DFT results

Formula; Symmetry; System; Method; Remark; Result
NbW2S5Te; -; neutral S vacancy (site 4 of 5) in a sheet, 27-site supercell, all Δμ = 0 relative to the elemental phases; DFT-HSE06; doubtful: it includes the strain energy of another functional's geometry; energy of formation 2.93 eV
Ag4SnSb(110) surface; P4/mmm, tetragonal; slab thickness = 10.5 Å; DFT-PBEsol; -; electron work function 4.44 eV
Li2TlAlSe4; I-4, tetragonal; neutral Li vacancy (site 1 of 2), 32-site supercell, all Δμ = 0 relative to the elemental phases; DFT-r2SCAN; -; energy of formation 3.65 eV
Mg2C; Fm-3m; W substituting for Mg, 1 in 32; DFT-r2SCAN; doubtful: the moment doesn't fit the electron count, so bands are partly filled on this k-mesh; "net μ_spin per cell 2.9 μB; largest atomic spin magnetic moment 0.939 μB"
RbPdCuF5; Imma, orthorhombic; neutral Pd vacancy, 32-site supercell, all Δμ = 0 relative to the elemental phases; DFT-r2SCAN; doubtful; energy of formation 1.64 eV
Nb2W(001) surface; I4/mmm, tetragonal; slab thickness = 9.7 Å; DFT-PBEsol; -; N(E) within ~0.2 eV of EF 1.321 states/eV per atom
Ba4InO; I41/a; (001) surface, 13.5 Å film; DFT-HSE06; -; calculated band-gap energy 0.00 eV
Ga3Se2S; P3m1; -; r²SCAN+D3(BJ); -; "length of lattice vector a 3.697 angstrom; c lattice constant 23.82 angstrom"